Simulation summary

Formula, System, Theory, Zn-C distance (bond that the reaction forms) [Å], Zn-C Mayer bond order (bond that the reaction forms)
product complex for the gas-phase ligand-exchange reaction Al(C2H5)(CH3)2 + Zn(C2H5)2 → Al(C2H5)2(CH3) + Zn(C2H5)(CH3), singlet, ωB97X-D3(BJ), 2.12, 0.62